monoclinic Ba$_2$SnSiS$_6$ in C2, no. 5 / MACE-MPA-0 (machine-learned potential) / G$_H$: 10.02 GPa / Hill-averaged Young's modulus: 26.70 GPa / highest zone-center phonon frequency of the computed cell: 530.1 cm-1 / Poisson's ratio (Voigt–Reuss–Hill average): 0.333 / longitudinal sound velocity v$_l$ (polycrystalline): 3.327 km s⁻¹ / transverse acoustic velocity v$_T$ in polycrystalline form: 1.666 km s⁻¹
tetragonal Ba$_2$TaO$_4$ in I4/mmm, no. 139 / SevenNet-0 (machine-learned potential) / G$_H$: 38.37 GPa / Hill-averaged Young's modulus: 99.23 GPa / C11: 156.8 GPa / C12: 35.25 GPa / C13: 53.33 GPa / C33: 123.5 GPa
trigonal Ba$_3$HfTiMnO$_9$ in P3m1, no. 156 / PET-OMat-S (machine-learned potential) / G$_H$: 100.1 GPa / Hill-averaged Young's modulus: 246.0 GPa / highest zone-center phonon frequency of the computed cell: 732.1 cm-1 / Poisson's ratio (Voigt–Reuss–Hill average): 0.229 / longitudinal sound velocity v$_l$ (polycrystalline): 6.413 km s⁻¹ / transverse acoustic velocity v$_T$ in polycrystalline form: 3.803 km s⁻¹
monoclinic Ta$_5$Cu in C2/m, no. 12 / EAM (force field) (remark: doubtful: it relaxed to a cell whose proportions differ from the given one's by over 8%) / G$_H$: 55.52 GPa / Hill-averaged Young's modulus: 148.5 GPa / Poisson's ratio (Voigt–Reuss–Hill average): 0.337 / longitudinal sound velocity v$_l$ (polycrystalline): 3.791 km s⁻¹ / transverse acoustic velocity v$_T$ in polycrystalline form: 1.878 km s⁻¹ / θ$_D$^el: 244.0 K
trigonal Ga$_3$AlB$_4$N$_8$ in P3m1, no. 156 / MACE-MPA-0 (machine-learned potential) / G$_H$: 125.2 GPa / Hill-averaged Young's modulus: 322.2 GPa / C11: 407.1 GPa / C12: 164.7 GPa / C13: 128.0 GPa / C33: 630.9 GPa
monoclinic TaNbP$_2$ in C2, no. 5 / GGA-PBEsol / G$_H$: 121.3 GPa / Hill-averaged Young's modulus: 305.2 GPa / Poisson's ratio (Voigt–Reuss–Hill average): 0.258
Fe2AgAl3 in P4/mmm / MACE-MPA-0 (machine-learned potential) / G$_H$: 62.51 GPa / Hill-averaged Young's modulus: 162.2 GPa / C11: 207.8 GPa / C12: 98.57 GPa / C13: 112.3 GPa / C33: 151.2 GPa
orthorhombic LaIrZn in Pnma, no. 62 / PET-OMAD-S (machine-learned potential) / G$_H$: 27.58 GPa / Hill-averaged Young's modulus: 75.84 GPa / Poisson's ratio (Voigt–Reuss–Hill average): 0.375 / longitudinal sound velocity v$_l$ (polycrystalline): 3.554 km s⁻¹ / transverse acoustic velocity v$_T$ in polycrystalline form: 1.590 km s⁻¹ / θ$_D$^el: 196.3 K
trigonal Sc$_6$Pb$_2$S in P-3m1, no. 164 / MACE-MPA-0 (machine-learned potential) / G$_H$: 27.70 GPa / Hill-averaged Young's modulus: 72.87 GPa / C11: 104.6 GPa / C12: 52.51 GPa / C13: 43.20 GPa / C33: 104.5 GPa
trigonal Fe$_2$CoNi$_3$ in P-3m1, no. 164 / MACE-MPA-0 (machine-learned potential) / G$_H$: 81.18 GPa / Hill-averaged Young's modulus: 212.7 GPa / C11: 311.3 GPa / C12: 126.0 GPa / C13: 107.9 GPa / C33: 374.0 GPa
triclinic Bi$_3$Sb$_3$Se$_4$S$_2$Te$_3$ in P1, no. 1 / PET-OMat-S+D3(BJ) (machine-learned potential) / G$_H$: 17.44 GPa / Hill-averaged Young's modulus: 44.73 GPa / highest zone-center phonon frequency of the computed cell: 219.9 cm-1 / mixing enthalpy with respect to P-1 Bi$_6$Se$_4$S$_2$Te$_3$ and P-1 Sb$_6$Se$_4$S$_2$Te$_3$: -1.976 meV per atom / Poisson's ratio (Voigt–Reuss–Hill average): 0.282
rhombohedral NaAgTeI$_6$ in R3, no. 146 / PET-OMat-S+D3(BJ) (machine-learned potential) / G$_H$: 7.38 GPa / Hill-averaged Young's modulus: 18.96 GPa / highest zone-center phonon frequency of the computed cell: 165.2 cm-1 / mixing enthalpy with respect to R-3 Ag$_2$TeI$_6$ and R-3 Na$_2$TeI$_6$: 2.929 meV per atom / Poisson's ratio (Voigt–Reuss–Hill average): 0.285
orthorhombic CsRbNiCl$_5$ in Imm2, no. 44 / GGA-PBEsol / G$_H$: 6.38 GPa / Hill-averaged Young's modulus: 16.41 GPa / highest zone-center phonon frequency of the computed cell: 361.9 cm-1 / maximum local spin moment: 0.644 Bohr magnetons / mixing enthalpy with respect to I4mm Cs$_2$NiCl$_5$ and I4mm Rb$_2$NiCl$_5$: 3.310 meV per atom / Poisson's ratio (Voigt–Reuss–Hill average): 0.286
hexagonal KBaSb in P6$_3$/mmc, no. 194 / PET-OMAD-S (machine-learned potential) / G$_H$: 15.45 GPa / Hill-averaged Young's modulus: 38.00 GPa / C11: 43.33 GPa / C12: 23.67 GPa / C13: 7.73 GPa / C33: 46.91 GPa
orthorhombic HfNb$_2$P in Cmcm, no. 63 / PET-OMat-S (machine-learned potential) / G$_H$: 83.98 GPa / Hill-averaged Young's modulus: 215.8 GPa / Poisson's ratio (Voigt–Reuss–Hill average): 0.285 / longitudinal sound velocity v$_l$ (polycrystalline): 5.469 km s⁻¹ / transverse acoustic velocity v$_T$ in polycrystalline form: 3.001 km s⁻¹ / θ$_D$^el: 382.9 K
rhombohedral Co$_4$NiCu$_2$ in R-3m, no. 166 / PET-OMat-S (machine-learned potential) / G$_H$: 82.02 GPa / Hill-averaged Young's modulus: 213.2 GPa / C11: 321.3 GPa / C12: 122.6 GPa / C13: 93.29 GPa / C33: 334.1 GPa
BiAsTe3 in P21/m / SevenNet-l3i5 (machine-learned potential) / G$_H$: 6.10 GPa / Hill-averaged Young's modulus: 16.50 GPa / Poisson's ratio (Voigt–Reuss–Hill average): 0.352 / longitudinal sound velocity v$_l$ (polycrystalline): 2.064 km s⁻¹ / transverse acoustic velocity v$_T$ in polycrystalline form: 0.987 km s⁻¹ / θ$_D$^el: 100.7 K
monoclinic Zr$_5$NbB$_5$ in C2/m, no. 12 / MACE-MPA-0 (machine-learned potential) / G$_H$: 82.38 GPa / Hill-averaged Young's modulus: 208.9 GPa / highest zone-center phonon frequency of the computed cell: 469.5 cm-1 / Poisson's ratio (Voigt–Reuss–Hill average): 0.268 / longitudinal sound velocity v$_l$ (polycrystalline): 6.624 km s⁻¹ / transverse acoustic velocity v$_T$ in polycrystalline form: 3.729 km s⁻¹
tetragonal Y$_2$Sc$_4$InGaC$_2$ in I4/mmm, no. 139 / HSEsol (remark: doubtful: differences from other cells or methods may come from unequal k-meshes, smearings or other settings) / G$_H$: 88.29 GPa / Hill-averaged Young's modulus: 206.0 GPa
tetragonal TaRuAu in I4mm, no. 107 / MACE-MPA-0 (machine-learned potential) / G$_H$: 72.09 GPa / Hill-averaged Young's modulus: 193.1 GPa / C11: 261.4 GPa / C12: 204.2 GPa / C13: 148.0 GPa / C33: 282.5 GPa
tetragonal Ta$_6$PdRhPt$_4$ in I4/mmm, no. 139 / PET-MAD-S 1.6 (machine-learned potential) / G$_H$: 100.7 GPa / Hill-averaged Young's modulus: 263.7 GPa / highest zone-center phonon frequency of the computed cell: 217.9 cm-1 / mixing enthalpy with respect to P4/mmm Ta$_3$RhPt$_2$ and P4/mmm Ta$_3$PdPt$_2$: 1.431 meV per atom / Poisson's ratio (Voigt–Reuss–Hill average): 0.309
monoclinic Na$_5$Cl$_4$Br in C2/m, no. 12 / GGA-PBEsol / G$_H$: 14.49 GPa / Hill-averaged Young's modulus: 36.37 GPa / Poisson's ratio (Voigt–Reuss–Hill average): 0.255 / longitudinal sound velocity v$_l$ (polycrystalline): 4.237 km s⁻¹ / transverse acoustic velocity v$_T$ in polycrystalline form: 2.430 km s⁻¹
orthorhombic K$_4$IBrCl$_2$F$_4$ in Amm2, no. 38 / PET-MAD-S 1.6 (machine-learned potential) / G$_H$: 7.62 GPa / Hill-averaged Young's modulus: 20.55 GPa / highest zone-center phonon frequency of the computed cell: 355.7 cm-1 / mixing enthalpy with respect to I4mm K$_2$BrClF$_2$ and I4mm K$_2$IClF$_2$: -2.224 meV per atom / Poisson's ratio (Voigt–Reuss–Hill average): 0.348 / longitudinal sound velocity v$_l$ (polycrystalline): 3.336 km s⁻¹
hexagonal Mn$_4$AlC$_2$As in P-6m2, no. 187 / r²SCAN (remark: doubtful) / G$_H$: 84.81 GPa / Hill-averaged Young's modulus: 206.3 GPa / C11: 247.7 GPa / C12: 77.91 GPa / C13: 70.95 GPa / C33: 172.8 GPa